DFT results

| Formula | Symmetry | System | Method | Surface energy γ [J/m^2] |
|---|---|---|---|---|
| orthorhombic AgK$_{2}$S$_{4}$V | Fddd | (010) face, 16.1 Å film | HSE | 0.22 |